Calculated properties

| Crystal | Case | Theory | Result |
|---|---|---|---|
| gaseous Cr(CO)4(OH2) | name: aquatetracarbonylchromium | ωB97X-D3(BJ) | Hirshfeld charge on the Cr atom 0.27 e; least positive Hirshfeld charge on one carbonyl ligand -0.15 e; most positive Hirshfeld charge on one carbonyl ligand -0.10 e; Hirshfeld charge on the aqua ligand 0.24 e |
| gaseous CrO2(OEt)2⁻ | doublet, anion of: diethoxodioxochromium | ωB97X-D3(BJ) | Hirshfeld charge on the Cr atom 0.66 e; Hirshfeld charge on each lone O on the central Cr -0.46 e; least positive Hirshfeld charge on one ethoxo ligand -0.38 e; most positive Hirshfeld charge on one ethoxo ligand -0.35 e; Hirshfeld spin population on the Cr atom 0.97; Hirshfeld spin population on each lone O on the central Cr -0.03 |